DFT results

[PET-MAD (a learned potential)] oxygen on Ir(111) at -3% strain: O adsorption energy at 1/4 ML coverage = -2.65 eV, E_ads(O) from 1/4 to 1/2 ML = -2.21 eV, differential adsorption energy of oxygen on going from 1/2 to 1 monolayer = -0.703 eV, perpendicular O vibrational frequency at 1/4 ML = 536 cm⁻¹
[PET-MAD (a learned potential)] O on Ce(111) under -3% strain: O adsorption energy at 1/4 ML coverage = -6.48 eV, E_ads(O) from 1/4 to 1/2 ML = -6.39 eV, differential adsorption energy of oxygen on going from 1/2 to 1 monolayer = -4.90 eV, perpendicular O vibrational frequency at 1/4 ML = 327 cm⁻¹
[PET-MAD (a learned potential)] O/Ti(1 ML)/Ru/W(110): O adsorption energy at 1/4 ML coverage = -6.68 eV, E_ads(O) from 1/4 to 1/2 ML = -6.66 eV, differential adsorption energy of oxygen on going from 1/2 to 1 monolayer = -5.60 eV, perpendicular O vibrational frequency at 1/4 ML = 508 cm⁻¹
[PET-MAD (a learned potential)] oxygen adsorbed on +6%-strained Pt(111) with a subsurface Ir layer: O adsorption energy at 1/4 ML coverage = -2.46 eV, E_ads(O) from 1/4 to 1/2 ML = -1.98 eV, differential adsorption energy of oxygen on going from 1/2 to 1 monolayer = -1.10 eV, perpendicular O vibrational frequency at 1/4 ML = 363 cm⁻¹
[PET-MAD (a learned potential)] +0.7%-strained Al(1 ML)/Rh(111) surface with adsorbed oxygen: O adsorption energy at 1/4 ML coverage = -5.12 eV, E_ads(O) from 1/4 to 1/2 ML = -5.62 eV, differential adsorption energy of oxygen on going from 1/2 to 1 monolayer = -6.08 eV, perpendicular O vibrational frequency at 1/4 ML = 473 cm⁻¹
[r²SCAN (our DFT code, four layers)] O on Pt(111) under +4% strain: O adsorption energy at 1/4 ML coverage = -1.60 eV, E_ads(O) from 1/4 to 1/2 ML = -1.20 eV, differential adsorption energy of oxygen on going from 1/2 to 1 monolayer = -0.145 eV, perpendicular O vibrational frequency at 1/4 ML = 399 cm⁻¹
[the mean of r²SCAN and BEEF-vdW] oxygen adlayer on Fe(110): O adsorption energy at 1/4 ML coverage = -3.41 eV, E_ads(O) from 1/4 to 1/2 ML = -2.25 eV, differential adsorption energy of oxygen on going from 1/2 to 1 monolayer = -1.33 eV, ΔΦ at 1/4 ML = 0.50 eV, perpendicular O vibrational frequency at 1/4 ML = 477 cm⁻¹, swap energy of the two topmost layers of the oxygen-covered surface = 0.00 eV atom⁻¹
[PET-MAD (a learned potential)] chemisorbed O on 1 ML Ru/Pd(111): O adsorption energy at 1/4 ML coverage = -4.16 eV, E_ads(O) from 1/4 to 1/2 ML = -3.61 eV, differential adsorption energy of oxygen on going from 1/2 to 1 monolayer = -2.71 eV, perpendicular O vibrational frequency at 1/4 ML = 501 cm⁻¹
[r²SCAN (our DFT code, free layers: 2, layers: 4)] oxygen on Sc(0001): O adsorption energy at 1/4 ML coverage = -6.85 eV, E_ads(O) from 1/4 to 1/2 ML = -6.77 eV, differential adsorption energy of oxygen on going from 1/2 to 1 monolayer = -6.71 eV, ΔΦ at 1/4 ML = -0.03 eV, perpendicular O vibrational frequency at 1/4 ML = 281 cm⁻¹
[BEEF-vdW (Quantum ESPRESSO)] oxygen on a monolayer of Ni on Co on Ni(111): O adsorption energy at 1/4 ML coverage = -2.02 eV, E_ads(O) from 1/4 to 1/2 ML = -1.04 eV, differential adsorption energy of oxygen on going from 1/2 to 1 monolayer = 0.529 eV, ΔΦ at 1/4 ML = 0.97 eV, perpendicular O vibrational frequency at 1/4 ML = 482 cm⁻¹
[PET-MAD (a learned potential)] oxygen adsorbed on -4.5%-strained Mo(110) with a subsurface Tc layer: O adsorption energy at 1/4 ML coverage = -5.08 eV, E_ads(O) from 1/4 to 1/2 ML = -4.67 eV, differential adsorption energy of oxygen on going from 1/2 to 1 monolayer = -4.12 eV, perpendicular O vibrational frequency at 1/4 ML = 522 cm⁻¹
[PET-MAD (a learned potential)] oxygen on a monolayer of Re on W on Re(0001): O adsorption energy at 1/4 ML coverage = -5.08 eV, E_ads(O) from 1/4 to 1/2 ML = -4.82 eV, differential adsorption energy of oxygen on going from 1/2 to 1 monolayer = -3.86 eV, perpendicular O vibrational frequency at 1/4 ML = 536 cm⁻¹
[PET-MAD (a learned potential)] oxygen on a monolayer of Os on Ru(0001) at +1.2% strain: O adsorption energy at 1/4 ML coverage = -3.53 eV, E_ads(O) from 1/4 to 1/2 ML = -3.16 eV, differential adsorption energy of oxygen on going from 1/2 to 1 monolayer = -2.57 eV, perpendicular O vibrational frequency at 1/4 ML = 526 cm⁻¹
[PET-MAD (a learned potential)] +2%-strained Rh(1 ML)/Ir(111) surface with adsorbed oxygen: O adsorption energy at 1/4 ML coverage = -3.04 eV, E_ads(O) from 1/4 to 1/2 ML = -2.51 eV, differential adsorption energy of oxygen on going from 1/2 to 1 monolayer = -1.59 eV, perpendicular O vibrational frequency at 1/4 ML = 469 cm⁻¹
[PET-MAD (a learned potential)] +9%-strained Cd(1 ML)/Ir(111) surface with adsorbed oxygen: O adsorption energy at 1/4 ML coverage = -2.21 eV, E_ads(O) from 1/4 to 1/2 ML = -1.93 eV, differential adsorption energy of oxygen on going from 1/2 to 1 monolayer = 0.275 eV, perpendicular O vibrational frequency at 1/4 ML = 413 cm⁻¹
[BEEF-vdW (VASP, free layers: 2, k points: 12, layers: 4)] O on Mo(110) under +2.1% strain: O adsorption energy at 1/4 ML coverage = -4.13 eV, E_ads(O) from 1/4 to 1/2 ML = -3.83 eV, differential adsorption energy of oxygen on going from 1/2 to 1 monolayer = -3.34 eV, perpendicular O vibrational frequency at 1/4 ML = 453 cm⁻¹
[the mean of r²SCAN and BEEF-vdW] oxygen on Hf(0001) at -2% strain: O adsorption energy at 1/4 ML coverage = -6.16 eV, ΔΦ at 1/4 ML = -0.27 eV, perpendicular O vibrational frequency at 1/4 ML = 437 cm⁻¹, swap energy of the two topmost layers of the oxygen-covered surface = 0.00 eV atom⁻¹
[PET-MAD (a learned potential)] oxygen on a monolayer of V on Ni on V(110) at -4.9% strain: O adsorption energy at 1/4 ML coverage = -5.99 eV, E_ads(O) from 1/4 to 1/2 ML = -5.42 eV, differential adsorption energy of oxygen on going from 1/2 to 1 monolayer = -4.07 eV, perpendicular O vibrational frequency at 1/4 ML = 513 cm⁻¹
[PET-MAD (a learned potential)] O adsorbed on monolayer Al on Ir/Pd(111) under +8% strain: O adsorption energy at 1/4 ML coverage = -5.35 eV, E_ads(O) from 1/4 to 1/2 ML = -5.72 eV, differential adsorption energy of oxygen on going from 1/2 to 1 monolayer = -6.05 eV, perpendicular O vibrational frequency at 1/4 ML = 487 cm⁻¹
[HSE06 (our DFT code)] O adsorbed on monolayer Al on Mo/Ti(0001) under -4.5% strain: O adsorption energy at 1/4 ML coverage = -4.08 eV, E_ads(O) from 1/4 to 1/2 ML = -4.34 eV, differential adsorption energy of oxygen on going from 1/2 to 1 monolayer = -5.05 eV, ΔΦ at 1/4 ML = 0.01 eV
[PET-MAD (a learned potential)] O on Be(0001) under +10% strain: O adsorption energy at 1/4 ML coverage = -5.61 eV, E_ads(O) from 1/4 to 1/2 ML = -6.17 eV, differential adsorption energy of oxygen on going from 1/2 to 1 monolayer = -6.47 eV, perpendicular O vibrational frequency at 1/4 ML = 339 cm⁻¹
[the mean of r²SCAN and BEEF-vdW] -2%-strained Ni(1 ML)/Cu(111) surface with adsorbed oxygen: O adsorption energy at 1/4 ML coverage = -2.53 eV, E_ads(O) from 1/4 to 1/2 ML = -1.51 eV, differential adsorption energy of oxygen on going from 1/2 to 1 monolayer = 0.0674 eV, perpendicular O vibrational frequency at 1/4 ML = 504 cm⁻¹, swap energy of the two topmost layers of the oxygen-covered surface = 0.33 eV atom⁻¹
[PET-MAD (a learned potential)] chemisorbed O on 1 ML Os/Nb(110): O adsorption energy at 1/4 ML coverage = -4.29 eV, E_ads(O) from 1/4 to 1/2 ML = -3.30 eV, differential adsorption energy of oxygen on going from 1/2 to 1 monolayer = -2.62 eV, perpendicular O vibrational frequency at 1/4 ML = 294 cm⁻¹
[PET-MAD (a learned potential)] O adsorbed on monolayer Li on Pd/Au(111) under +2% strain: O adsorption energy at 1/4 ML coverage = -4.17 eV, E_ads(O) from 1/4 to 1/2 ML = -3.43 eV, differential adsorption energy of oxygen on going from 1/2 to 1 monolayer = -2.55 eV, perpendicular O vibrational frequency at 1/4 ML = 302 cm⁻¹